Computed values

Compound & System & Method & Remark & Energy of the conduction valley at 0.21 of the way from Γ to Z relative to the band edge (undoped host) [eV] & Change on doping in the energy of the conduction valley at 0.21 of the way from Γ to Z relative to the band edge [eV] & Energy of the conduction valley at R relative to the band edge (undoped host) [eV] & Change on doping in the energy of the conduction valley at R relative to the band edge [eV] \\
\hline
InAlP2 (P-4m2) with Be on 3.12% of the Al sites (3.4×10²⁰ cm⁻³) & ordered alloy, periodic array of neutral dopants, at the undoped r2SCAN lattice, no spin-orbit coupling & TASK on r2SCAN geometries & not checked against measurements & 0.109 & -0.008 & 0.103 & -0.019 \\